Computed values

CCH$_2$CH$_2$CCCH$_2$CHC on the (211) surface of iridium by optB88-vdW//rev-vdW-DF2 (remark: the same calculation in rev-vdW-DF2 missed its lab check) => formation energy with CH$_4$(g) and H$_2$(g) as reference states 6.27 eV
Si-terminated C49-TiSi$_2$(021) (lattice parameters a < c < b) covered with atomic hydrogen, 1.36 nm² cell by r²SCAN+rVV10//rev-vdW-DF2 (remark: not checked against measurements) => average formation energy per adsorbate at a coverage of 18.4 nm⁻², relative to gas-phase H$_2$ -0.22 eV
clean (111) surface of copper in comparison with amorphous SiO$_2$ bearing 4.1 OH per square nanometer, initial uptake of (cyclopentadienyl)tris(dimethylamido)hafnium after the inhibitor 1-octanethiol (100 Pa; a layer with a one-molecule gap in each cell wherever it stays), precursor at 10 Pa by transition-state theory on r²SCAN+rVV10 (no better than guessing on published processes) (remark: this method missed its lab check on sticking probabilities; first steps on ideal surfaces, not a film's selectivity; one patch of a glass that a learned potential made; the slab has a lower form; this approach missed its lab check on selectivity; uptake on Cu(111) is rough) => log10 of the relative uptake rate on Cu(111) versus SiO$_2$ at 150 °C -69.9, log10 of the relative uptake rate on Cu(111) versus SiO$_2$ at 250 °C -57.8
gaseous SiCl3(NEtMe)⁺, doublet, cation of: trichloro(ethylmethylamino)silane by ωB97X-D3(BJ) => Si–Cl distance (center to ligand) 1.994 Å, d(Si–N) 1.828 Å, narrowest Cl–Si–Cl angle 113 degrees, ∠(Cl–Si–Cl)_max 114 degrees, θ$_{min}$(Cl–Si–N) 103 degrees, largest Cl–Si–N bond angle 107 degrees